Computed values

crystal & space group & system & theory & volume per atom [Å3/atom] \\
\hline
ScInZnSe3 & Cmcm & +2% biaxial strain in the (010) plane & rev-vdW-DF2 & 24.8 \\